## a single Zr adatom at a close-packed step of Rh(100)
RPBE results
remark: the same calculation in r2SCAN+rVV10 missed its lab check on metal adatoms
adsorption energy at the step's foot, from the free atom (negative if bound): -7.887 eV

## a single Pt adatom at a B step (with a triangular microfacet) of Pd(111)
r2SCAN+rVV10 results
remark: this method missed its lab check on metal adatoms; the adatom is metastable, as it's lower once it enters or rearranges the surface; the slab's magnetism may be an artefact
adsorption energy at the step's foot, from the free atom (negative if bound): -5.344 eV